Calculated properties

1. stannite Ag2SnTe4Zn: MACE-MPA-0 (machine-learned potential) elastic stiffness c44 15.00 GPa, Poisson's ratio (Voigt–Reuss–Hill average) 0.365, aggregate compressional wave velocity V_P 2.951 km/s, transverse elastic wave velocity in the polycrystal 1.361 km/s, θ_D^el 142.0 K
2. hexagonal diamond Sn (P63/mmc): GGA-PBE elastic stiffness c44 17.75 GPa
3. AgHF2 (R-3m): SevenNet-l3i5 (machine-learned potential) elastic stiffness c44 4.31 GPa
4. F8Mn3Zn (P-42m): PET-OMat-S (machine-learned potential) elastic stiffness c44 12.25 GPa, Poisson's ratio (Voigt–Reuss–Hill average) 0.392, aggregate compressional wave velocity V_P 5.108 km/s, transverse elastic wave velocity in the polycrystal 2.152 km/s, θ_D^el 315.2 K